Relaxed structures from a DFT study of these cases:
- a Ga vacancy with added H near the interface of Al2O3 on GaN(0001)
- a Ga vacancy near the interface of Al2O3 on GaN(0001)

They can include metastable forms and reference structures, such as a clean host or a free molecule. Learned potentials proposed many of the starting structures, and made any amorphous part.

A periodic cell (Al52Ga74H5N75O79, charge -2), relaxed in r2SCAN:
285
Lattice="11.4785 0 0 -0.4415 11.47 0 -0.3313 -0.3754 23.6772" pbc="T T T"
N 7.865 5.497 0.035
N 0.794 10.091 0.027
N 8.744 2.456 0.101
N 2.529 4.005 0.086
N 10.957 4.789 0.106
N 6.967 8.555 0.141
N 6.542 0.176 0.22
N 0.339 1.69 0.178
N 4.753 6.264 0.153
N 1.689 7.065 0.238
N 3.91 9.368 0.18
N 10.049 7.833 0.281
N 9.152 10.886 0.274
Ga 5.161 1.485 0.674
Ga 2.161 2.193 0.702
Ga 7.36 3.737 0.672
Ga 2.547 10.628 0.739
Ga 8.303 0.734 0.845
Ga 10.479 3.014 0.758
Ga 4.316 4.473 0.751
Ga 1.224 5.247 0.794
Ga 9.583 6.005 0.796
Ga 6.558 6.752 0.766
Ga 3.488 7.574 0.807
Ga 0.346 8.36 0.824
Ga 5.675 9.831 0.818
Ga 10.966 11.341 0.787
Ga 8.688 9.081 0.88
N 5.192 1.454 2.656
N 2.117 2.213 2.663
N 10.507 2.984 2.706
N 7.401 3.739 2.667
N 4.313 4.501 2.706
N 1.232 5.275 2.73
N 9.618 6.025 2.741
N 6.536 6.798 2.721
N 3.444 7.572 2.739
N 5.657 9.867 2.749
N 2.547 10.634 2.696
N 10.958 11.388 2.724
N 8.292 0.704 2.767
N 0.36 8.342 2.752
N 8.728 9.1 2.796
Ga 3.437 0.949 3.342
Ga 5.645 3.228 3.338
Ga 6.513 0.197 3.369
Ga 0.359 1.711 3.356
Ga 8.734 2.497 3.37
Ga 2.554 3.988 3.361
Ga 10.948 4.76 3.384
Ga 7.846 5.511 3.359
Ga 4.768 6.284 3.359
Ga 1.68 7.056 3.389
Ga 10.067 7.814 3.388
Ga 6.961 8.579 3.404
Ga 3.876 9.368 3.364
Ga 0.801 10.125 3.396
Ga 9.184 10.896 3.392
N 6.524 0.2 5.311
N 3.433 0.96 5.289
N 0.356 1.717 5.302
N 8.748 2.489 5.318
N 5.649 3.244 5.29
N 2.548 4.001 5.308
N 10.949 4.766 5.325
N 7.855 5.534 5.303
N 4.767 6.306 5.301
N 1.674 7.059 5.322
N 10.072 7.825 5.326
N 6.972 8.604 5.338
N 3.878 9.374 5.301
N 0.793 10.128 5.326
N 9.188 10.9 5.327
Ga 4.317 4.52 5.94
Ga -0.081 -0.061 5.986
Ga 8.296 0.7 5.966
Ga 5.191 1.467 5.959
Ga 2.112 2.221 5.985
Ga 10.519 2.983 5.987
Ga 7.414 3.757 5.957
Ga 1.233 5.281 5.994
Ga 9.621 6.041 5.965
Ga 6.535 6.812 5.957
Ga 3.439 7.587 5.956
Ga 0.361 8.342 5.991
Ga 8.754 9.111 5.971
Ga 5.638 9.886 5.966
Ga 2.559 10.649 5.969
N -0.078 -0.054 7.913
N 8.299 0.697 7.909
N 5.185 1.48 7.895
N 2.107 2.226 7.933
N 10.525 2.981 7.936
N 7.422 3.767 7.896
N 4.316 4.54 7.875
N 1.221 5.28 7.934
N 9.618 6.046 7.903
N 6.551 6.836 7.89
N 3.442 7.605 7.879
N 0.365 8.346 7.917
N 8.774 9.118 7.909
N 5.645 9.904 7.903
N 2.564 10.661 7.889
Ga 8.747 2.481 8.544
Ga 5.64 3.265 8.514
Ga 4.767 6.337 8.511
Ga 6.992 8.64 8.519
Ga 6.519 0.227 8.56
Ga 3.427 0.951 8.605
Ga 0.361 1.691 8.643
Ga 2.565 4.012 8.572
Ga 10.925 4.78 8.586
Ga 7.857 5.556 8.563
Ga 1.687 7.088 8.632
Ga 10.097 7.821 8.555
Ga 3.863 9.385 8.551
Ga 0.81 10.129 8.628
Ga 9.213 10.907 8.574
N 5.651 3.295 10.433
N 4.816 6.358 10.422
N 7.012 8.693 10.446
N 6.505 0.273 10.503
N 3.437 0.973 10.549
N 8.746 2.49 10.478
N 2.605 3.989 10.526
N 7.841 5.563 10.517
N 1.767 6.995 10.501
N 10.01 7.764 10.495
N 3.868 9.401 10.485
N 0.841 10.21 10.476
N 9.228 10.927 10.518
N 0.348 1.705 10.627
N 10.891 4.78 10.553
H 10.949 8.03 10.827
Ga 1.244 5.304 11.026
Ga 5.636 9.937 11.045
Ga 10.488 2.975 11.136
Ga 7.403 3.759 11.057
Ga 4.375 4.6 11.063
Ga 6.531 6.896 11.075
Ga 3.427 7.607 11.091
Ga 8.789 9.158 11.094
Ga 8.298 0.701 11.164
Ga 5.164 1.557 11.168
Ga 2.134 2.239 11.218
Ga 2.501 10.624 11.19
Ga 9.564 6.03 11.283
Ga -0.453 11.28 11.253
H 8.325 0.674 12.7
O 6.641 7.391 12.845
O 4.858 1.958 12.947
O 7.332 3.416 12.891
O 4.766 4.789 12.919
O 1.071 5.067 12.862
O 3.91 7.5 12.89
O 9.106 8.994 12.918
O 5.393 9.974 12.875
O 1.837 2.505 13.083
O 10.381 3.03 13.081
O 9.041 6.114 13.129
O -0.21 10.812 13.096
O 2.599 10.921 13.101
O 0.18 7.899 13.623
Al 5.616 3.34 13.739
Al 8.204 7.69 13.68
Al 0.481 3.631 13.804
Al 5.326 8.349 13.793
Al 8.733 2.895 13.88
Al 4.009 6.066 13.928
Al 4.206 10.843 13.895
Al 0.818 6.396 14.002
Al 10.655 9.302 13.957
Al 1.613 -0.184 14.299
Al 2.809 2.508 14.581
O 8.64 1.324 14.759
O 2.431 6.16 14.808
O -0.336 5.206 14.851
Al 9.292 5.703 14.914
O 6.961 8.614 14.876
O 5.493 0.439 15.01
O 4.119 3.658 15.021
O 4.249 9.388 14.952
O 0.364 0.933 15.095
O 5.092 6.845 15.058
O 6.619 2.954 15.244
O 8.955 3.98 15.216
O 9.433 7.533 15.165
O 9.488 10.22 15.213
O 2.983 0.875 15.278
Al 10.139 0.491 15.352
O 1.33 3.24 15.424
O 0.832 9.907 15.358
Al 6.994 1.148 15.572
O 7.475 5.873 15.74
Al 7.993 9.61 15.939
Al 6.494 7.303 16.128
Al 7.445 4.169 16.333
Al 4.458 0.839 16.483
Al 2.391 6.449 16.546
O 7.263 11.073 16.534
Al 0.603 1.955 16.628
Al -0.191 4.973 16.624
Al 4.032 9.125 16.631
Al 4.358 3.969 16.751
O 10.324 1.319 16.894
O 2.536 8.189 16.87
Al 0.999 9.204 16.906
O 9.723 5.78 17.021
O 0.764 6.312 17.038
Al 9.581 7.567 17.016
O 7.95 8.293 17.148
O 6.125 1.398 17.2
O 3.821 2.379 17.305
O 5.293 8.032 17.348
O 5.924 4.475 17.43
O 10.8 8.826 17.421
O 3.936 10.729 17.438
O -0.124 3.471 17.541
O 3.27 5.221 17.465
O 8.494 3.762 17.811
Al 9.586 2.418 18.031
Al 7.148 0.338 18.053
O 1.494 1.389 18.126
O 1.573 9.869 18.52
Al 9.059 5.314 18.71
O 8.479 1.157 18.77
Al 3.295 2.319 18.978
O 9.698 7.214 19.039
Al 5.06 7.662 19.06
Al 10.265 9.25 19.098
Al 1.515 -0.017 19.224
Al 5.889 4.622 19.238
O 5.894 10.76 19.222
O 2.113 3.668 19.346
Al 4.071 10.639 19.329
O -0.636 10.979 19.305
Al 0.293 3.425 19.407
Al 2.924 5.307 19.38
O 3.743 8.798 19.442
O 8.682 10.092 19.356
O 10.554 2.148 19.544
O 10.695 4.92 19.51
O 4.65 6.003 19.475
O 1.687 6.633 19.512
O 3.391 0.604 19.605
Al 9.848 0.455 19.672
O 4.793 3.262 19.705
O 7.538 5.192 19.726
Al 1.94 8.437 19.661
Al -0.186 6.645 19.807
Al 7.106 9.657 19.838
O 6.491 8.066 19.935
O 0.117 8.49 20.084
O 1.566 -0.267 21.146
O 0.537 3.586 21.329
O 3.042 5.112 21.313
O 3.976 10.623 21.319
O 9.309 0.606 21.41
O 6.725 2.072 21.351
O 5.811 4.76 21.537
O 2.036 8.663 21.48
O 3.395 2.275 21.564
Al 5.234 2.928 21.569
O 8.959 3.844 21.584
O 10.8 6.316 21.564
O 7.229 9.747 21.616
Al 3.163 0.452 21.674
Al 7.607 5.123 21.657
O 8.024 6.914 21.727
O 10.021 9.256 21.741
O 4.828 7.641 21.75
Al 0.466 9.592 21.756
Al 8.348 2.118 21.888
Al 2.232 3.629 21.882
Al 10.609 4.514 21.89
Al 6.629 8.06 21.881
Al 4.478 5.891 21.963
Al 3.667 9.006 22.003
Al 9.635 7.518 22.131
Al 8.75 10.461 22.135
H -0.008 1.297 22.834
H 6.244 -0.224 22.876
H 1.351 6.715 22.896
N 3.095 0.51 23.648
N 5.261 2.866 23.647

A periodic cell (Al52Ga74H5N75O79, charge -2), relaxed in r2SCAN:
285
Lattice="11.4785 0 0 -0.4415 11.47 0 -0.3313 -0.3754 23.6772" pbc="T T T"
N 7.865 5.498 0.031
N 0.793 10.093 0.024
N 8.743 2.457 0.099
N 2.528 4.006 0.084
N 10.957 4.79 0.106
N 6.966 8.556 0.138
N 6.54 0.177 0.217
N 0.337 1.691 0.175
N 4.752 6.266 0.151
N 1.687 7.066 0.236
N 3.909 9.37 0.182
N 10.048 7.834 0.281
N 9.152 10.887 0.274
Ga 5.16 1.486 0.674
Ga 2.159 2.195 0.702
Ga 7.359 3.739 0.672
Ga 2.545 10.63 0.74
Ga 8.301 0.735 0.845
Ga 10.477 3.015 0.76
Ga 4.314 4.475 0.751
Ga 1.223 5.248 0.797
Ga 9.582 6.006 0.798
Ga 6.556 6.753 0.768
Ga 3.485 7.574 0.808
Ga 0.345 8.361 0.826
Ga 5.673 9.833 0.82
Ga 10.964 11.342 0.79
Ga 8.686 9.082 0.882
N 5.184 1.455 2.652
N 2.111 2.213 2.66
N 10.502 2.984 2.704
N 7.394 3.739 2.662
N 4.308 4.501 2.703
N 1.228 5.275 2.73
N 9.613 6.025 2.739
N 6.53 6.798 2.718
N 3.438 7.572 2.736
N 5.651 9.867 2.748
N 2.539 10.635 2.693
N 10.952 11.387 2.724
N 8.286 0.704 2.764
N 0.355 8.342 2.751
N 8.723 9.099 2.795
Ga 3.43 0.95 3.343
Ga 5.639 3.229 3.338
Ga 6.506 0.198 3.366
Ga 0.353 1.711 3.357
Ga 8.728 2.497 3.369
Ga 2.548 3.988 3.363
Ga 10.943 4.76 3.386
Ga 7.841 5.511 3.36
Ga 4.761 6.284 3.36
Ga 1.673 7.056 3.393
Ga 10.061 7.814 3.392
Ga 6.956 8.58 3.407
Ga 3.869 9.367 3.363
Ga 0.794 10.123 3.4
Ga 9.177 10.895 3.394
N 6.512 0.202 5.304
N 3.421 0.959 5.286
N 0.347 1.715 5.3
N 8.738 2.488 5.314
N 5.639 3.244 5.287
N 2.539 4 5.307
N 10.941 4.763 5.323
N 7.847 5.532 5.298
N 4.755 6.304 5.298
N 1.662 7.059 5.323
N 10.061 7.823 5.325
N 6.962 8.604 5.337
N 3.865 9.373 5.295
N 0.781 10.123 5.326
N 9.178 10.899 5.327
Ga 4.306 4.52 5.942
Ga 11.389 -0.063 5.985
Ga 8.284 0.7 5.961
Ga 5.178 1.467 5.956
Ga 2.101 2.221 5.987
Ga 10.509 2.981 5.987
Ga 7.404 3.756 5.957
Ga 1.223 5.28 5.997
Ga 9.613 6.04 5.972
Ga 6.526 6.808 5.952
Ga 3.427 7.587 5.958
Ga 0.345 8.337 6.006
Ga 8.748 9.107 5.981
Ga 5.624 9.888 5.956
Ga 2.545 10.648 5.969
N -0.09 -0.057 7.91
N 8.28 0.701 7.903
N 5.166 1.48 7.89
N 2.092 2.225 7.935
N 10.512 2.971 7.934
N 7.406 3.762 7.894
N 4.301 4.538 7.876
N 1.21 5.278 7.934
N 9.609 6.033 7.897
N 6.537 6.828 7.882
N 3.43 7.604 7.878
N 0.346 8.339 7.926
N 8.76 9.119 7.913
N 5.62 9.912 7.889
N 2.545 10.66 7.886
Ga 8.732 2.481 8.543
Ga 5.624 3.263 8.513
Ga 4.754 6.336 8.51
Ga 6.963 8.637 8.485
Ga 3.842 9.386 8.545
Ga 6.5 0.231 8.551
Ga 3.409 0.947 8.604
Ga 0.347 1.684 8.646
Ga 2.55 4.013 8.576
Ga 10.914 4.774 8.58
Ga 7.85 5.554 8.563
Ga 1.669 7.091 8.643
Ga 10.092 7.801 8.638
Ga 0.791 10.115 8.634
Ga 9.198 10.915 8.552
N 5.623 3.286 10.434
N 4.814 6.354 10.422
N 6.918 8.706 10.412
N 6.481 0.285 10.496
N 8.729 2.479 10.48
N 2.587 3.983 10.532
N 10.878 4.768 10.545
N 7.797 5.518 10.514
N 1.798 6.971 10.501
N 9.875 7.735 10.502
N 3.839 9.409 10.482
N 0.84 10.243 10.473
N 9.201 10.929 10.511
N 3.423 0.976 10.551
N 0.325 1.697 10.632
Ga 8.727 9.132 10.889
Ga 1.22 5.308 11.023
Ga 5.593 9.957 11.024
Ga 10.472 2.974 11.13
Ga 7.377 3.737 11.053
Ga 4.358 4.601 11.057
Ga 6.535 6.891 11.055
Ga 3.435 7.607 11.084
Ga 8.274 0.696 11.16
Ga 5.139 1.563 11.171
Ga 2.112 2.233 11.21
Ga 9.537 6.04 11.22
Ga 2.489 10.633 11.19
Ga -0.472 11.26 11.254
H 10.017 8.277 12.392
H 8.304 0.637 12.698
O 6.698 7.431 12.82
O 7.325 3.402 12.894
O 4.776 4.795 12.918
O 1.072 5.054 12.866
O 3.947 7.517 12.882
O 9.346 8.849 12.86
O 5.418 9.992 12.866
O 4.839 1.966 12.96
O 1.832 2.477 13.092
O 10.379 3.02 13.085
O 9.062 6.096 13.142
O -0.164 10.834 13.115
O 2.622 10.932 13.113
Al 5.62 3.344 13.74
Al 8.238 7.64 13.707
O 0.226 7.905 13.719
Al 0.481 3.615 13.802
Al 5.362 8.364 13.771
Al 8.733 2.9 13.874
Al 4.04 6.085 13.918
Al 4.235 10.852 13.887
Al 0.841 6.372 14.014
Al 10.868 9.385 14.143
Al 1.654 -0.104 14.288
Al 2.83 2.531 14.573
O 8.639 1.327 14.753
O 2.464 6.158 14.802
O 7.024 8.628 14.849
O -0.322 5.192 14.861
Al 9.317 5.683 14.925
O 4.291 9.398 14.948
O 5.497 0.451 15.016
O 4.134 3.672 15.028
O 5.136 6.868 15.034
O 0.366 0.956 15.098
O 8.957 3.969 15.223
O 9.447 7.514 15.187
O 9.502 10.234 15.184
Al 10.14 0.518 15.346
O 2.983 0.898 15.288
O 6.619 2.959 15.253
O 1.348 3.251 15.426
O 0.808 9.948 15.356
Al 6.999 1.158 15.574
O 7.489 5.875 15.749
Al 8.022 9.617 15.947
Al 6.519 7.315 16.125
Al 7.448 4.17 16.338
Al 4.467 0.85 16.49
Al 2.408 6.46 16.536
O 7.283 11.076 16.532
Al 0.616 1.969 16.632
Al -0.167 4.976 16.632
Al 4.055 9.136 16.623
Al 4.367 3.976 16.758
O 2.545 8.21 16.832
O 10.328 1.326 16.894
Al 1.011 9.209 16.909
O 9.739 5.766 17.03
O 0.777 6.334 17.019
Al 9.59 7.552 17.031
O 7.96 8.296 17.147
O 6.137 1.397 17.205
O 3.833 2.386 17.313
O 5.306 8.034 17.34
O 5.931 4.481 17.439
O 10.805 8.837 17.404
O 3.941 10.735 17.433
O -0.108 3.475 17.547
O 3.278 5.233 17.464
O 8.497 3.757 17.817
Al 9.59 2.417 18.036
Al 7.16 0.335 18.055
O 1.5 1.387 18.121
O 1.578 9.871 18.514
Al 9.065 5.302 18.713
O 8.487 1.157 18.773
Al 3.312 2.325 18.99
O 9.71 7.224 19.025
Al 5.067 7.664 19.055
Al 10.272 9.254 19.093
Al 1.521 -0.013 19.222
Al 5.897 4.628 19.248
O 5.901 10.756 19.217
O 2.121 3.671 19.342
O 8.688 10.093 19.347
Al 4.078 10.64 19.329
O -0.63 10.981 19.299
Al 0.301 3.428 19.412
Al 2.929 5.312 19.38
O 3.745 8.798 19.425
O 10.563 2.149 19.546
O 10.702 4.925 19.509
O 4.654 6.008 19.473
O 1.69 6.638 19.505
O 3.398 0.604 19.6
Al 9.856 0.456 19.675
O 4.801 3.265 19.709
O 7.548 5.197 19.727
Al 1.946 8.44 19.664
Al -0.181 6.65 19.811
Al 7.113 9.656 19.837
O 6.496 8.066 19.931
O 0.123 8.495 20.079
O 1.57 -0.267 21.14
O 6.73 2.075 21.347
O 0.542 3.593 21.327
O 3.045 5.116 21.31
O 3.979 10.621 21.314
O 9.314 0.607 21.41
O 5.815 4.766 21.53
O 2.04 8.665 21.478
O 3.394 2.276 21.555
Al 5.239 2.93 21.574
O 8.964 3.846 21.582
O 10.8 6.321 21.562
O 7.235 9.748 21.612
Al 3.166 0.452 21.675
Al 7.612 5.127 21.663
O 8.027 6.919 21.724
O 4.829 7.646 21.745
O 10.024 9.258 21.735
Al 0.469 9.596 21.759
Al 8.351 2.12 21.889
Al 2.235 3.632 21.884
Al 10.612 4.517 21.895
Al 6.631 8.062 21.883
Al 4.481 5.894 21.963
Al 3.669 9.008 22.01
Al 9.636 7.522 22.135
Al 8.754 10.462 22.137
H -0.011 1.297 22.832
H 6.242 -0.223 22.873
H 1.348 6.715 22.893
N 3.094 0.511 23.644
N 5.26 2.868 23.641

A periodic cell (Al52Ga74H5N75O79, charge -1, net moment 1 μB), relaxed in r2SCAN:
285
Lattice="11.4785 0 0 -0.4415 11.47 0 -0.3313 -0.3754 23.6772" pbc="T T T"
N 7.864 5.498 0.038
N 0.794 10.092 0.031
N 8.744 2.458 0.104
N 2.528 4.007 0.087
N 10.956 4.79 0.112
N 6.966 8.555 0.145
N 6.542 0.177 0.223
N 0.339 1.691 0.183
N 4.752 6.265 0.157
N 1.688 7.066 0.243
N 3.909 9.369 0.184
N 10.048 7.834 0.286
N 9.153 10.888 0.279
Ga 5.161 1.486 0.673
Ga 2.161 2.195 0.701
Ga 7.359 3.739 0.672
Ga 2.546 10.629 0.739
Ga 8.303 0.736 0.845
Ga 10.478 3.015 0.76
Ga 4.315 4.474 0.75
Ga 1.224 5.248 0.795
Ga 9.581 6.006 0.797
Ga 6.557 6.752 0.767
Ga 3.487 7.575 0.808
Ga 0.345 8.361 0.825
Ga 5.674 9.832 0.818
Ga 10.966 11.342 0.789
Ga 8.687 9.082 0.881
N 5.192 1.454 2.659
N 2.117 2.214 2.667
N 10.506 2.984 2.711
N 7.401 3.739 2.67
N 4.313 4.501 2.709
N 1.232 5.275 2.735
N 9.617 6.026 2.745
N 6.535 6.798 2.724
N 3.444 7.573 2.743
N 2.546 10.635 2.701
N 10.958 11.388 2.73
N 8.292 0.705 2.771
N 0.36 8.343 2.759
N 8.728 9.1 2.801
N 5.657 9.868 2.752
Ga 3.438 0.951 3.338
Ga 5.645 3.228 3.334
Ga 6.513 0.197 3.366
Ga 0.359 1.713 3.353
Ga 8.733 2.497 3.368
Ga 2.554 3.99 3.358
Ga 10.947 4.761 3.382
Ga 7.845 5.511 3.357
Ga 4.768 6.284 3.356
Ga 1.68 7.056 3.387
Ga 10.065 7.813 3.385
Ga 6.961 8.579 3.402
Ga 3.877 9.368 3.361
Ga 0.801 10.125 3.394
Ga 9.183 10.896 3.389
N 6.524 0.199 5.313
N 3.433 0.962 5.292
N 0.356 1.718 5.306
N 8.748 2.487 5.321
N 5.649 3.244 5.292
N 2.547 4.002 5.311
N 10.949 4.766 5.329
N 7.854 5.533 5.305
N 4.767 6.306 5.304
N 1.674 7.059 5.327
N 10.07 7.824 5.33
N 6.973 8.603 5.34
N 3.879 9.373 5.304
N 0.794 10.127 5.334
N 9.188 10.899 5.332
Ga 4.318 4.52 5.934
Ga -0.084 -0.058 5.973
Ga 8.296 0.7 5.962
Ga 5.194 1.468 5.951
Ga 2.112 2.224 5.978
Ga 10.517 2.984 5.981
Ga 7.413 3.756 5.953
Ga 1.232 5.28 5.989
Ga 9.618 6.038 5.96
Ga 6.536 6.811 5.953
Ga 3.441 7.587 5.95
Ga 0.357 8.337 5.977
Ga 8.753 9.109 5.967
Ga 5.641 9.886 5.96
Ga 2.564 10.651 5.955
N -0.074 -0.056 7.918
N 8.303 0.692 7.912
N 5.187 1.478 7.894
N 2.106 2.229 7.935
N 10.526 2.979 7.939
N 7.422 3.763 7.897
N 4.315 4.54 7.874
N 1.22 5.285 7.939
N 9.616 6.041 7.904
N 6.551 6.834 7.891
N 3.442 7.605 7.881
N 0.36 8.342 7.923
N 8.775 9.114 7.911
N 5.645 9.903 7.904
N 2.566 10.662 7.89
Ga 8.746 2.478 8.542
Ga 5.639 3.266 8.508
Ga 4.771 6.334 8.505
Ga 6.991 8.635 8.515
Ga 3.871 9.383 8.544
Ga 0.81 10.119 8.535
Ga 6.52 0.225 8.555
Ga 3.431 0.962 8.588
Ga 0.36 1.698 8.632
Ga 2.567 4.017 8.566
Ga 10.922 4.779 8.586
Ga 7.854 5.551 8.561
Ga 1.694 7.084 8.615
Ga 10.084 7.811 8.554
Ga 9.208 10.901 8.571
N 5.642 3.291 10.428
N 4.806 6.358 10.42
N 7.012 8.687 10.445
N 0.888 10.335 10.434
N 6.502 0.269 10.501
N 3.421 0.978 10.542
N 8.747 2.481 10.478
N 2.595 4.011 10.524
N 7.83 5.554 10.517
N 1.753 7.039 10.503
N 10.004 7.75 10.498
N 3.874 9.402 10.485
N 9.231 10.911 10.521
N 0.355 1.683 10.628
N 10.888 4.775 10.556
H 10.941 7.968 10.856
Ga 1.229 5.325 11.033
Ga 10.483 2.971 11.143
Ga 7.398 3.749 11.057
Ga 4.376 4.598 11.068
Ga 6.527 6.889 11.08
Ga 3.441 7.607 11.099
Ga 8.782 9.142 11.108
Ga 5.652 9.933 11.053
Ga 8.291 0.698 11.168
Ga 5.171 1.558 11.168
Ga 2.134 2.261 11.226
Ga 2.595 10.651 11.224
Ga -0.071 -0.153 11.304
Ga 9.547 6.016 11.297
H 8.336 0.641 12.702
O 6.638 7.395 12.843
O 4.844 1.952 12.938
O 7.326 3.398 12.884
O 4.768 4.786 12.919
O 1.077 5.062 12.86
O 3.909 7.502 12.892
O 9.107 8.986 12.923
O 5.386 9.977 12.876
O 1.835 2.497 13.079
O 10.381 3.022 13.078
O 9.035 6.109 13.136
O -0.193 10.771 13.074
O 2.606 10.902 13.102
O 0.184 7.876 13.567
Al 5.61 3.33 13.745
Al 8.2 7.687 13.689
Al 0.479 3.631 13.812
Al 5.328 8.35 13.804
Al 8.726 2.897 13.885
Al 4.014 6.066 13.931
Al 4.214 10.848 13.916
Al 0.823 6.388 14.008
Al 10.66 9.262 13.995
Al 1.609 -0.206 14.312
Al 2.808 2.488 14.581
O 8.639 1.321 14.75
O 2.437 6.155 14.805
O -0.327 5.193 14.85
Al 9.299 5.707 14.928
O 6.963 8.615 14.875
O 5.499 0.452 15.014
O 4.12 3.639 15.016
O 4.256 9.392 14.961
O 0.362 0.906 15.093
O 5.097 6.848 15.056
O 6.627 2.957 15.24
O 8.957 3.983 15.213
O 9.462 7.548 15.159
O 9.481 10.222 15.209
O 2.987 0.844 15.265
O 0.795 9.856 15.33
Al 10.13 0.49 15.359
O 1.333 3.217 15.416
Al 7.001 1.153 15.581
O 7.484 5.883 15.728
Al 7.99 9.614 15.943
Al 6.498 7.305 16.136
Al 7.445 4.177 16.33
Al 4.466 0.838 16.494
Al 2.396 6.456 16.544
O 7.266 11.079 16.538
Al 0.6 1.954 16.63
Al -0.188 4.985 16.632
Al 4.039 9.129 16.644
Al 4.353 3.967 16.748
O 10.32 1.339 16.885
O 2.541 8.196 16.859
Al 0.991 9.188 16.903
O 9.721 5.785 17.008
O 0.757 6.347 17.003
Al 9.584 7.572 17.026
O 7.948 8.287 17.14
O 6.13 1.405 17.205
O 3.816 2.375 17.299
O 5.921 4.482 17.42
O 5.296 8.031 17.351
O 10.79 8.841 17.422
O 3.942 10.733 17.443
O -0.109 3.481 17.538
O 3.261 5.217 17.459
O 8.494 3.771 17.807
Al 9.583 2.426 18.035
Al 7.15 0.343 18.063
O 1.494 1.38 18.113
O 1.567 9.866 18.511
Al 9.057 5.321 18.71
O 8.482 1.164 18.772
Al 3.3 2.32 18.98
O 9.695 7.212 19.028
Al 5.061 7.663 19.066
Al 10.265 9.263 19.102
Al 1.516 -0.018 19.22
Al 5.889 4.625 19.233
O 5.895 10.765 19.228
O 2.115 3.665 19.347
Al 4.074 10.642 19.339
O -0.636 10.986 19.308
Al 0.295 3.433 19.409
Al 2.922 5.308 19.382
O 3.741 8.8 19.437
O 8.68 10.097 19.357
O 10.558 2.155 19.541
O 10.697 4.928 19.498
O 4.647 6.003 19.468
O 1.682 6.634 19.499
O 3.39 0.605 19.603
Al 9.85 0.463 19.678
O 4.796 3.262 19.698
O 7.535 5.196 19.723
Al 1.938 8.438 19.66
Al -0.19 6.649 19.811
Al 7.106 9.662 19.846
O 6.491 8.071 19.938
O 0.113 8.492 20.083
O 1.568 -0.269 21.146
O 0.536 3.595 21.329
O 3.04 5.117 21.312
O 3.975 10.623 21.321
O 9.311 0.611 21.415
O 6.725 2.073 21.353
O 5.809 4.761 21.538
O 2.034 8.66 21.479
O 3.397 2.278 21.564
Al 5.235 2.93 21.568
O 8.959 3.847 21.585
O 10.795 6.317 21.564
O 7.231 9.749 21.622
Al 3.162 0.453 21.675
Al 7.605 5.125 21.656
O 8.023 6.915 21.73
O 10.022 9.258 21.744
O 4.826 7.642 21.751
Al 0.466 9.593 21.759
Al 8.347 2.121 21.89
Al 2.231 3.631 21.881
Al 10.607 4.516 21.899
Al 6.629 8.062 21.884
Al 4.477 5.892 21.966
Al 3.664 9.006 22.005
Al 9.633 7.52 22.135
Al 8.752 10.464 22.139
H -0.01 1.297 22.838
H 6.245 -0.223 22.879
H 1.35 6.717 22.9
N 3.095 0.512 23.651
N 5.261 2.867 23.65
